Calculated properties

GeSi3C3Sn [P1, #1], neutral C-site vacancy (site 1 of 6), 32 atoms/cell by GGA-PBEsol -> electronic density of states near the Fermi level (within about 0.4 eV) 0.179 states/eV per atom
Ta4V2MnCo5 [Amm2, #38] by r2SCAN meta-GGA -> electronic density of states near the Fermi level (within about 0.4 eV) 0.933 states/eV per atom, spin polarisation in the vicinity of the Fermi level -4.65 %, maximum atom-resolved spin moment 2.626 μB, ΔE_mix vs. P63/mmc Ta2VMn3 and P63/mmc Ta2VCo3 -13.89 meV atom⁻¹
ZrIrIn5 [P4/mmm, #123], neutral In-site vacancy (12-fold site), 28 atoms/cell by DFT-LDA -> electronic density of states near the Fermi level (within about 0.4 eV) 0.415 states/eV per atom
CeNi2Al3 [P6/mmm], Lu substituting for Ce, 1 in 6 by HSE06 hybrid DFT -> electronic density of states near the Fermi level (within about 0.4 eV) 0.517 states/eV per atom
Ba2Pd6AuB [R-3m, #166], neutral B-site vacancy, 40 atoms/cell by r2SCAN+rVV10+SOC -> electronic density of states near the Fermi level (within about 0.4 eV) 0.363 states/eV per atom
Ir2Al8Ge [C2/m, #12], Sn-on-Al substitution (15-fold site), with 6.25% tin by HSE06 hybrid DFT -> electronic density of states near the Fermi level (within about 0.4 eV) 0.180 states/eV per atom
Ti5Sn3 [P63/mcm], Lu substituting for Sn, 1 in 12 by r2SCAN+SOC -> electronic density of states near the Fermi level (within about 0.4 eV) 0.895 states/eV per atom
ScTe [P63/mmc], Sn substituting for Sc, 6.25% Sn by HISS -> electronic density of states near the Fermi level (within about 0.4 eV) 0.441 states/eV per atom
ScNbSi [I4/mmm, #139], neutral Nb-site vacancy, 30 atoms/cell by r2SCAN+rVV10 -> electronic density of states near the Fermi level (within about 0.4 eV) 0.812 states/eV per atom
LaCoGeN [P4/nmm, #129] by GGA-PBEsol -> electronic density of states near the Fermi level (within about 0.4 eV) 0.490 states/eV per atom
hcp Ru [P63/mmc], Be substituting for Ru, 1 in 36 by r2SCAN+rVV10 -> electronic density of states near the Fermi level (within about 0.4 eV) 0.795 states/eV per atom
Hf2InN [P63/mmc, #194] by r2SCAN+SOC -> electronic density of states near the Fermi level (within about 0.4 eV) 0.331 states/eV per atom
MoMnGaC [P63mc, #186] by r2SCAN+rVV10 -> electronic density of states near the Fermi level (within about 0.4 eV) 0.447 states/eV per atom, spin polarisation in the vicinity of the Fermi level -29.29 %, maximum atom-resolved spin moment 2.368 μB
NbRu2Al [Fm-3m, #225], vanadium-on-Nb substitution, sublattice concentration 1/8 by HSE06 hybrid DFT -> electronic density of states near the Fermi level (within about 0.4 eV) 0.026 states/eV per atom
LaCu6Si2 [P4/mmm, #123], Sb-on-Si substitution, with 12.5% antimony by HSEsol -> electronic density of states near the Fermi level (within about 0.4 eV) 0.303 states/eV per atom
Co3Si [P63/mmc], Ge substituting for Si, 1 in 6 by GGA-PBEsol -> electronic density of states near the Fermi level (within about 0.4 eV) 1.373 states/eV per atom
vanadium digermanide [I4/mmm, #139], neutral O interstitial, 27 atoms/cell by v2-sregTM -> electronic density of states near the Fermi level (within about 0.4 eV) 0.468 states/eV per atom
GaGe2Sb [I-42d], neutral Li interstitial, 32-atom cell by optB88-vdW -> electronic density of states near the Fermi level (within about 0.4 eV) 0.197 states/eV per atom
SrLaPt2P2 [P-3m1, #164], neutral Pt-site vacancy, 24 atoms/cell by r2SCAN+SOC -> electronic density of states near the Fermi level (within about 0.4 eV) 0.287 states/eV per atom
Hf3Cu4Si4 [Immm] by GGA-PBEsol -> electronic density of states near the Fermi level (within about 0.4 eV) 0.388 states/eV per atom
CoNi3GeSi3 [Pmm2, #25], Ag-on-Ni substitution (10-fold site), sublattice concentration 1/12 by r2SCAN meta-GGA -> electronic density of states near the Fermi level (within about 0.4 eV) 0.202 states/eV per atom
SrCa5Ag6 [P2/m, #10], neutral Sr on the Ca site (site 2 of 3), 24 atoms/cell by GGA-PBEsol -> electronic density of states near the Fermi level (within about 0.4 eV) 0.672 states/eV per atom
Ti10Si7 [P-31m], neutral O interstitial, 34-atom cell by GGA-PBEsol -> electronic density of states near the Fermi level (within about 0.4 eV) 0.621 states/eV per atom
Fe2Pt [Fd-3m, #227], Ir-on-Pt substitution, sublattice concentration 1/8 by GGA-PBEsol -> electronic density of states near the Fermi level (within about 0.4 eV) 0.933 states/eV per atom, spin polarisation in the vicinity of the Fermi level 7.65 %, maximum atom-resolved spin moment 2.240 μB